Simulation summary

Al(CH3)3* + RuF5* → Al(CH3)3F* + RuF4* on Ru(0001) was studied in optB88-vdW//rev-vdW-DF2 (remark: this method puts whole depositions too far uphill; a bond is so stretched that an adsorbate may be little more than its pieces; a pose with a barely broken bond is lower), where its surface reaction energy ΔE, each adsorbate in its own cell equals -1.84 eV.
Within RPBE//rev-vdW-DF2, CCCHCHCC* → CCCHCCC* + H* on Mo(321) (remark: not checked against measurements) is found to have a surface reaction energy ΔE, each adsorbate in its own cell of 0.23 eV.